With DFT (r2SCAN), we obtain for an O atom (bonded to 1 In and 2 Ga; 2.74 Å from the defect) at an O vacancy holding one H (charge +1; as H on metal; the missing O was bonded to 2 Ga and 1 Zn; nearest metals Ga at 1.8 Å, Zn at 2.0 Å, Ga at 2.7 Å, Zn at 3.1 Å and Zn at 3.6 Å) in a-InGaZnO₄ (low density, 5.24 g/cc) (remark: such values missed their lab check; a learned potential made the glass) a ¹⁷O quadrupolar coupling constant C_Q of 5.14 MHz and an electric-field-gradient (EFG) asymmetry η of 0.38.